HfTi2N4 (space group Cmcm) was studied in HSE06 with spin–orbit coupling, where its intrinsic Seebeck coefficient along the c axis at 300 K equals 27 uV/K, its intrinsic Seebeck coefficient along the c axis at 600 K equals 44 uV/K and its intrinsic Seebeck coefficient along the c axis at 900 K equals 54 uV/K.
Within r²SCAN with spin–orbit coupling, double half-Heusler Ti2Ni2InSb (remark: The undoped crystal's own electrons and holes change the coefficient by 10 μV/K or more up to 10¹⁹ per cm³ at 600 K and up to 10²⁰ at 900 K, and the second set's often at heavier doping and lower temperature too. Those values, of which some even have their sign reversed, hang on the gap, and on giving electrons and holes the same relaxation time. HSE06 gives these bands a gap of 0.60 eV) is found to have a S (undoped, 300 K) of -223 uV/K, a S (undoped, 600 K) of -142 uV/K and a S (undoped, 900 K) of -130 uV/K.
Ca2PtO4 (space group Pbam) was studied in r²SCAN with spin–orbit coupling (remark: The undoped crystal's own electrons and holes change the coefficient by 10 μV/K or more up to 10¹⁸ per cm³ at 900 K, and the second set's often at heavier doping and lower temperature too. Those values hang on the gap, and on giving electrons and holes the same relaxation time. r2SCAN usually makes a gap too narrow. HSE06 gives these bands a gap of 2.85 eV), where its S (undoped, 900 K) equals -243 uV/K.
TeSe2 (space group R-3m) was studied in r²SCAN with spin–orbit coupling (remark: The undoped crystal's own electrons and holes change the coefficient by 10 μV/K or more up to 10¹⁹ per cm³ at 300 K, up to 10²⁰ at 600 K and up to 10²⁰ at 900 K, and the second set's often at heavier doping and lower temperature too. Those values, of which some even have their sign reversed, hang on the gap, and on giving electrons and holes the same relaxation time. r2SCAN usually makes a gap too narrow. HSE06 gives these bands a gap of 0.25 eV), where its S (undoped, 300 K) equals -94 uV/K, its S (undoped, 600 K) equals -16 uV/K and its S (undoped, 900 K) equals -1 uV/K.